{"formula": "two-atom system of uncharged Ge and I in free space", "case": "lowest-energy state found, classical scattering from the repulsive branch, as a function of c.m. collision energy", "xc": "scalar-relativistic r2SCAN", "remark": "not checked against measurements", "momentum-transfer cross section (at 100 eV) [Å²]": 4.86, "momentum-transfer cross section (at 300 eV) [Å²]": 3.04, "momentum-transfer cross section (at 1000 eV) [Å²]": 1.69, "momentum-transfer cross section (at 3000 eV) [Å²]": 0.884}
{"formula": "two-atom system of uncharged Zn and Tc in free space", "case": "lowest-energy state found, classical scattering from the repulsive branch, as a function of c.m. collision energy", "xc": "scalar-relativistic ωB97M-V", "remark": "not checked against measurements", "momentum-transfer cross section (at 100 eV) [Å²]": 4.13, "momentum-transfer cross section (at 300 eV) [Å²]": 2.56, "momentum-transfer cross section (at 1000 eV) [Å²]": 1.41, "momentum-transfer cross section (at 3000 eV) [Å²]": 0.771}
{"formula": "an isolated pair of neutral Xe and Cs atoms", "case": "lowest electronic state found, classical scattering by the repulsive part of the potential, by centre-of-mass energy", "xc": "scalar-relativistic CCSD(T)", "remark": "not checked against measurements", "momentum-transfer cross section (at 100 eV) [Å²]": 7.25, "momentum-transfer cross section (at 300 eV) [Å²]": 4.25}
{"formula": "an isolated pair of neutral H and Ag atoms", "case": "lowest electronic state found, classical scattering by the repulsive part of the potential, by centre-of-mass energy", "xc": "scalar-relativistic Hartree-Fock", "remark": "not checked against measurements", "momentum-transfer cross section (at 100 eV) [Å²]": 1.03, "momentum-transfer cross section (at 300 eV) [Å²]": 0.513, "momentum-transfer cross section (at 1000 eV) [Å²]": 0.188, "momentum-transfer cross section (at 3000 eV) [Å²]": 0.0601}
{"formula": "two-atom system of uncharged Fe and Cs in free space", "case": "lowest-energy state found, classical scattering from the repulsive branch, as a function of c.m. collision energy", "xc": "scalar-relativistic ωB97M-V", "remark": "not checked against measurements", "momentum-transfer cross section (at 100 eV) [Å²]": 4.39, "momentum-transfer cross section (at 300 eV) [Å²]": 2.77, "momentum-transfer cross section (at 1000 eV) [Å²]": 1.52, "momentum-transfer cross section (at 3000 eV) [Å²]": 0.803}
{"formula": "two-atom system of uncharged Ca and Sc in free space", "case": "lowest-energy state found, classical scattering from the repulsive branch, as a function of c.m. collision energy", "xc": "scalar-relativistic LDA", "remark": "not checked against measurements", "momentum-transfer cross section (at 100 eV) [Å²]": 3.42, "momentum-transfer cross section (at 300 eV) [Å²]": 1.95, "momentum-transfer cross section (at 1000 eV) [Å²]": 0.957, "momentum-transfer cross section (at 3000 eV) [Å²]": 0.434}
{"formula": "two-atom system of uncharged Ni and Au in free space", "case": "lowest-energy state found, classical scattering from the repulsive branch, as a function of c.m. collision energy", "xc": "scalar-relativistic LDA", "remark": "not checked against measurements", "momentum-transfer cross section (at 100 eV) [Å²]": 4.37, "momentum-transfer cross section (at 300 eV) [Å²]": 2.83, "momentum-transfer cross section (at 1000 eV) [Å²]": 1.62, "momentum-transfer cross section (at 3000 eV) [Å²]": 0.916}
{"formula": "two-atom system of uncharged F and Ti in free space", "case": "lowest-energy state found, classical scattering from the repulsive branch, as a function of c.m. collision energy", "xc": "scalar-relativistic r2SCAN", "remark": "not checked against measurements", "momentum-transfer cross section (at 100 eV) [Å²]": 2.16, "momentum-transfer cross section (at 300 eV) [Å²]": 1.25, "momentum-transfer cross section (at 1000 eV) [Å²]": 0.615, "momentum-transfer cross section (at 3000 eV) [Å²]": 0.255}
{"formula": "two-atom system of uncharged Ar and Rb in free space", "case": "lowest-energy state found, classical scattering from the repulsive branch, as a function of c.m. collision energy", "xc": "scalar-relativistic MP2", "remark": "not checked against measurements", "momentum-transfer cross section (at 100 eV) [Å²]": 4.56, "momentum-transfer cross section (at 300 eV) [Å²]": 2.55, "momentum-transfer cross section (at 1000 eV) [Å²]": 1.20}
{"formula": "an isolated pair of neutral Zn and Ir atoms", "case": "lowest electronic state found, classical scattering by the repulsive part of the potential, by centre-of-mass energy", "xc": "scalar-relativistic MP2", "remark": "not checked against measurements; less sure, as one determinant describes the pair poorly", "momentum-transfer cross section (at 100 eV) [Å²]": 4.44}
{"formula": "two-atom system of uncharged Ru and Ag in free space", "case": "lowest-energy state found, classical scattering from the repulsive branch, as a function of c.m. collision energy", "xc": "scalar-relativistic PBE0", "remark": "not checked against measurements", "momentum-transfer cross section (at 100 eV) [Å²]": 4.88, "momentum-transfer cross section (at 300 eV) [Å²]": 3.13, "momentum-transfer cross section (at 1000 eV) [Å²]": 1.82, "momentum-transfer cross section (at 3000 eV) [Å²]": 1.00}
{"formula": "two-atom system of uncharged Be and Cu in free space", "case": "lowest-energy state found, classical scattering from the repulsive branch, as a function of c.m. collision energy", "xc": "scalar-relativistic PBE0", "remark": "not checked against measurements", "momentum-transfer cross section (at 100 eV) [Å²]": 1.69, "momentum-transfer cross section (at 300 eV) [Å²]": 0.915, "momentum-transfer cross section (at 1000 eV) [Å²]": 0.384, "momentum-transfer cross section (at 3000 eV) [Å²]": 0.153}
{"formula": "two-atom system of uncharged Ga and Ge in free space", "case": "lowest-energy state found, classical scattering from the repulsive branch, as a function of c.m. collision energy", "xc": "scalar-relativistic ωB97M-V", "remark": "not checked against measurements", "momentum-transfer cross section (at 100 eV) [Å²]": 3.68, "momentum-transfer cross section (at 300 eV) [Å²]": 2.34, "momentum-transfer cross section (at 1000 eV) [Å²]": 1.30, "momentum-transfer cross section (at 3000 eV) [Å²]": 0.662}
{"formula": "an isolated pair of neutral Ca and Bi atoms", "case": "lowest electronic state found, classical scattering by the repulsive part of the potential, by centre-of-mass energy", "xc": "scalar-relativistic MP2", "remark": "not checked against measurements; less sure, as one determinant describes the pair poorly", "momentum-transfer cross section (at 100 eV) [Å²]": 5.21, "momentum-transfer cross section (at 300 eV) [Å²]": 3.12, "momentum-transfer cross section (at 1000 eV) [Å²]": 1.64, "momentum-transfer cross section (at 3000 eV) [Å²]": 0.849}
{"formula": "two-atom system of uncharged F and S in free space", "case": "lowest-energy state found, classical scattering from the repulsive branch, as a function of c.m. collision energy", "xc": "scalar-relativistic r2SCAN", "remark": "not checked against measurements", "momentum-transfer cross section (at 100 eV) [Å²]": 2.05, "momentum-transfer cross section (at 300 eV) [Å²]": 1.23, "momentum-transfer cross section (at 1000 eV) [Å²]": 0.526, "momentum-transfer cross section (at 3000 eV) [Å²]": 0.210}
{"formula": "two-atom system of uncharged P and Hf in free space", "case": "lowest-energy state found, classical scattering from the repulsive branch, as a function of c.m. collision energy", "xc": "scalar-relativistic MP2", "remark": "not checked against measurements; less sure, as one determinant describes the pair poorly", "momentum-transfer cross section (at 100 eV) [Å²]": 3.96, "momentum-transfer cross section (at 300 eV) [Å²]": 2.44, "momentum-transfer cross section (at 1000 eV) [Å²]": 1.27}
{"formula": "an isolated pair of neutral N and Re atoms", "case": "lowest electronic state found, classical scattering by the repulsive part of the potential, by centre-of-mass energy", "xc": "scalar-relativistic LDA", "remark": "not checked against measurements", "momentum-transfer cross section (at 100 eV) [Å²]": 2.60, "momentum-transfer cross section (at 300 eV) [Å²]": 1.65, "momentum-transfer cross section (at 1000 eV) [Å²]": 0.859, "momentum-transfer cross section (at 3000 eV) [Å²]": 0.412}
{"formula": "two-atom system of uncharged Ar and Cd in free space", "case": "lowest-energy state found, classical scattering from the repulsive branch, as a function of c.m. collision energy", "xc": "scalar-relativistic LDA", "remark": "not checked against measurements; the basis may hold a barely bound electron too tightly", "momentum-transfer cross section (at 3000 eV) [Å²]": 0.655}
{"formula": "an isolated pair of neutral Ru and La atoms", "case": "lowest electronic state found, classical scattering by the repulsive part of the potential, by centre-of-mass energy", "xc": "scalar-relativistic r2SCAN", "remark": "not checked against measurements", "momentum-transfer cross section (at 100 eV) [Å²]": 4.93, "momentum-transfer cross section (at 300 eV) [Å²]": 3.39, "momentum-transfer cross section (at 1000 eV) [Å²]": 1.97, "momentum-transfer cross section (at 3000 eV) [Å²]": 1.08}
{"formula": "an isolated pair of neutral Mg and Sb atoms", "case": "lowest electronic state found, classical scattering by the repulsive part of the potential, by centre-of-mass energy", "xc": "scalar-relativistic Hartree-Fock", "remark": "not checked against measurements", "momentum-transfer cross section (at 100 eV) [Å²]": 3.85, "momentum-transfer cross section (at 300 eV) [Å²]": 2.30, "momentum-transfer cross section (at 1000 eV) [Å²]": 1.14}
{"formula": "an isolated pair of neutral Pd and La atoms", "case": "lowest electronic state found, classical scattering by the repulsive part of the potential, by centre-of-mass energy", "xc": "scalar-relativistic CCSD(T)", "remark": "not checked against measurements", "momentum-transfer cross section (at 100 eV) [Å²]": 5.12, "momentum-transfer cross section (at 300 eV) [Å²]": 3.46, "momentum-transfer cross section (at 1000 eV) [Å²]": 2.02}
{"formula": "two-atom system of uncharged Rh and In in free space", "case": "lowest-energy state found, classical scattering from the repulsive branch, as a function of c.m. collision energy", "xc": "scalar-relativistic CCSD(T)", "remark": "not checked against measurements", "momentum-transfer cross section (at 100 eV) [Å²]": 5.25, "momentum-transfer cross section (at 300 eV) [Å²]": 3.38}
{"formula": "two-atom system of uncharged Mg and Re in free space", "case": "lowest-energy state found, classical scattering from the repulsive branch, as a function of c.m. collision energy", "xc": "scalar-relativistic LDA", "remark": "not checked against measurements", "momentum-transfer cross section (at 100 eV) [Å²]": 3.77, "momentum-transfer cross section (at 300 eV) [Å²]": 2.26, "momentum-transfer cross section (at 1000 eV) [Å²]": 1.16, "momentum-transfer cross section (at 3000 eV) [Å²]": 0.584}
{"formula": "two-atom system of uncharged Sr and Sn in free space", "case": "lowest-energy state found, classical scattering from the repulsive branch, as a function of c.m. collision energy", "xc": "scalar-relativistic ωB97M-V", "remark": "not checked against measurements", "momentum-transfer cross section (at 100 eV) [Å²]": 5.41, "momentum-transfer cross section (at 300 eV) [Å²]": 3.31, "momentum-transfer cross section (at 1000 eV) [Å²]": 1.83, "momentum-transfer cross section (at 3000 eV) [Å²]": 0.966}
{"formula": "two-atom system of uncharged P and Ru in free space", "case": "lowest-energy state found, classical scattering from the repulsive branch, as a function of c.m. collision energy", "xc": "scalar-relativistic ωB97M-V", "remark": "not checked against measurements", "momentum-transfer cross section (at 100 eV) [Å²]": 3.62, "momentum-transfer cross section (at 300 eV) [Å²]": 2.29, "momentum-transfer cross section (at 1000 eV) [Å²]": 1.16, "momentum-transfer cross section (at 3000 eV) [Å²]": 0.561}
{"formula": "an isolated pair of neutral Ca and W atoms", "case": "lowest electronic state found, classical scattering by the repulsive part of the potential, by centre-of-mass energy", "xc": "scalar-relativistic r2SCAN", "remark": "not checked against measurements", "momentum-transfer cross section (at 100 eV) [Å²]": 4.20, "momentum-transfer cross section (at 300 eV) [Å²]": 2.63, "momentum-transfer cross section (at 1000 eV) [Å²]": 1.45, "momentum-transfer cross section (at 3000 eV) [Å²]": 0.762}
{"formula": "two-atom system of uncharged Ru and Ir in free space", "case": "lowest-energy state found, classical scattering from the repulsive branch, as a function of c.m. collision energy", "xc": "scalar-relativistic ωB97M-V", "remark": "not checked against measurements", "momentum-transfer cross section (at 100 eV) [Å²]": 4.82, "momentum-transfer cross section (at 300 eV) [Å²]": 3.31, "momentum-transfer cross section (at 1000 eV) [Å²]": 2.00, "momentum-transfer cross section (at 3000 eV) [Å²]": 1.13}
{"formula": "two-atom system of uncharged O and Y in free space", "case": "lowest-energy state found, classical scattering from the repulsive branch, as a function of c.m. collision energy", "xc": "scalar-relativistic LDA", "remark": "not checked against measurements", "momentum-transfer cross section (at 100 eV) [Å²]": 2.54, "momentum-transfer cross section (at 300 eV) [Å²]": 1.59, "momentum-transfer cross section (at 1000 eV) [Å²]": 0.775, "momentum-transfer cross section (at 3000 eV) [Å²]": 0.345}
{"formula": "two-atom system of uncharged Cr and Pt in free space", "case": "lowest-energy state found, classical scattering from the repulsive branch, as a function of c.m. collision energy", "xc": "scalar-relativistic CCSD(T)", "remark": "not checked against measurements; less sure, as one determinant describes the pair poorly", "momentum-transfer cross section (at 100 eV) [Å²]": 4.13, "momentum-transfer cross section (at 300 eV) [Å²]": 2.70, "momentum-transfer cross section (at 1000 eV) [Å²]": 1.56, "momentum-transfer cross section (at 3000 eV) [Å²]": 0.860}
{"formula": "two-atom system of uncharged Co and Se in free space", "case": "lowest-energy state found, classical scattering from the repulsive branch, as a function of c.m. collision energy", "xc": "scalar-relativistic MP2", "remark": "not checked against measurements; less sure, as one determinant describes the pair poorly", "momentum-transfer cross section (at 100 eV) [Å²]": 3.57}
{"formula": "two-atom system of uncharged Ne and Rh in free space", "case": "lowest-energy state found, classical scattering from the repulsive branch, as a function of c.m. collision energy", "xc": "scalar-relativistic ωB97M-V", "remark": "not checked against measurements", "momentum-transfer cross section (at 100 eV) [Å²]": 3.16, "momentum-transfer cross section (at 300 eV) [Å²]": 1.84, "momentum-transfer cross section (at 1000 eV) [Å²]": 0.926, "momentum-transfer cross section (at 3000 eV) [Å²]": 0.436}
{"formula": "two-atom system of uncharged Br and Lu in free space", "case": "lowest-energy state found, classical scattering from the repulsive branch, as a function of c.m. collision energy", "xc": "scalar-relativistic MP2", "remark": "not checked against measurements; less sure, as one determinant describes the pair poorly", "momentum-transfer cross section (at 100 eV) [Å²]": 4.90, "momentum-transfer cross section (at 300 eV) [Å²]": 3.09, "momentum-transfer cross section (at 1000 eV) [Å²]": 1.72}